PBE+D4 gives rock-salt InN a Debye temperature (elastic) of 494.3 K. Experiment gives InN (wurtzite, P63mc) a Debye temperature of 660 K (calorimetric, calorimetry).
DFT (r2SCAN) predicts that GaBP2 (P3m1) has a Debye temperature (elastic) of 623.2 K.
PET-MAD-S 1.6 (machine-learned potential) gives GaAl6SbAs6 (Cm) a Debye temperature (elastic) of 353.1 K.
PW91 gives CsCl-type NiAl a Debye temperature (elastic) of 502.9 K.
DFT-PBEsol gives InGa3P3As (P3m1) a Debye temperature (elastic) of 359.5 K.
PBEsol+D3 predicts that SrCaTe2 (P4/mmm) has a Debye temperature (elastic) of 245.7 K.
DFT (LDA) gives InGaAlAs3 (P3m1) a Debye temperature (elastic) of 313.5 K.
DFT (r2SCAN) predicts that beta-Si3N4 (P63/m) has a Debye temperature (elastic) of 973.7 K. Experiment gives Si3N4 (phase not stated) a Debye temperature of 1150 K.
DFT-PBEsol predicts that TaW7 (Cmmm) has a Debye temperature (elastic) of 361.3 K.
rVV10 gives Ni (Fm-3m) a Debye temperature (elastic) of 477.2 K. Experimentally, it has a Debye temperature of 450 K (calorimetric, low-temperature limit).
PET-MAD-S 1.6 (machine-learned potential) predicts that Ga3AlP3Sb (Pmm2) has a Debye temperature (elastic) of 375.4 K.
DFT (LDA) predicts that GaAlSb2 (P3m1) has a Debye temperature (elastic) of 276.8 K.